Simulation summary

r2SCAN gives V5Pt (No. 65) an average volume per atom of 13.5 Å³/atom.